surface reaction CH2C(O)CHC(CH)O* + O* ⟶ CH2C(O)CHC(C)O* + OH* on the Mo(111) slab / harmonic transition-state theory on r²SCAN+rVV10//rev-vdW-DF2 (remark: the same calculation in rev-vdW-DF2 missed its lab check on barriers) / log10 of the forward rate constant in s⁻¹ (200 °C, per site at unit coverages): 2.9 / log10 of the forward rate constant in s⁻¹ (300 °C, per site at unit coverages): 4.7 / log10 of the forward rate constant in s⁻¹ (400 °C, per site at unit coverages): 5.9 / log10 of the backward rate constant in s⁻¹ (300 °C, per site at unit coverages): 2.2